beta-Si3N4, Os-for-Si substitution, charge +2, spin 1, about Cs symmetry, nucleus: Si with 4 N at 1.70 to 1.79 Å, 3.17 Å from the atom with the most spin by hybrid DFT (HSE06) (remark: the ground state is unsure; the isotropic part lacks core polarization) → Fermi-contact hyperfine coupling a for silicon-29 -2.05 MHz, anisotropic HF interaction constant b for ²⁹Si (defined by A∥ = a + 2b) -0.87 MHz
zinc-blende SiGe (space group F-43m), Co on Si's site, an ordered alloy, charge -2, spin 3/2, about Td symmetry, nucleus: Si with 4 Ge at 2.40 to 2.41 Å, 5.53 Å from the atom with the most spin, mean of 6 alike by DD-PBE0 on HSE06 geometries (remark: the isotropic part lacks core polarization) → Fermi-contact hyperfine coupling a for silicon-29 -0.66 MHz, anisotropic HF interaction constant b for ²⁹Si (defined by A∥ = a + 2b) -0.08 MHz
4H-SiC, O-for-C substitution paired with a Sc-for-Si substitution, 4H polytype, charge 0, spin 1/2, on the hexagonal site of C and the quasi-cubic site of Si, about C1 symmetry, nucleus: Si with 3 C at 1.86 to 1.87 Å, with the most spin by hybrid DFT (HSE06) (remark: the isotropic part lacks core polarization) → Fermi-contact hyperfine coupling a for silicon-29 -337 MHz, anisotropic HF interaction constant b for ²⁹Si (defined by A∥ = a + 2b) -59.6 MHz
diamond cubic Si (space group Fd-3m), Ga on Si's site next to interstitial Mn, charge +1, spin 5/2, about C3v symmetry, nucleus: Si with 4 Si at 2.35 to 2.36 Å, 4.62 Å from the atom with the most spin, mean of 3 alike by DD-PBE0 on HSE06 geometries (remark: the isotropic part lacks core polarization) → Fermi-contact hyperfine coupling a for silicon-29 -1.82 MHz, anisotropic HF interaction constant b for ²⁹Si (defined by A∥ = a + 2b) -0.29 MHz
hafnon (HfSiO4), vanadium-for-Hf substitution, charge -2, spin 3/2, about C2v symmetry, nucleus: Si with 4 O at 1.60 to 1.64 Å, 3.49 Å from the atom with the most spin, mean of 2 alike by r2SCAN on HSE06 geometries (remark: the isotropic part lacks core polarization) → Fermi-contact hyperfine coupling a for silicon-29 -1.88 MHz, anisotropic HF interaction constant b for ²⁹Si (defined by A∥ = a + 2b) -0.36 MHz
low quartz (SiO2), C-for-O substitution paired with a Zr-for-Si substitution, charge +1, spin 1/2, about C1 symmetry, nucleus: Si with 4 O at 1.59 to 1.65 Å, 2.73 Å from the atom with the most spin by r2SCAN on HSE06 geometries (remark: a lower, rearranged state exists; the isotropic part lacks core polarization) → Fermi-contact hyperfine coupling a for silicon-29 -4.61 MHz, anisotropic HF interaction constant b for ²⁹Si (defined by A∥ = a + 2b) -1.42 MHz